| Crystal | Space group | Functional | Result |
|---|---|---|---|
| Sr2MgAu | R3m | GGA-PBEsol | density of electronic states g(E) within roughly 0.2 eV on either side of the Fermi level 0.713 states/eV per atom; average electron speed at the Fermi level 4.611 10⁵ m/s; G_H 7.01 GPa; polycrystalline Young's modulus (Hill) 18.90 GPa; elastic tensor component C11 40.27 GPa; elastic tensor component C12 27.70 GPa |
| GaAuNi2 | No. 123 | HSE12s | Debye temperature Θ_D from the average sound velocity 349.4 K |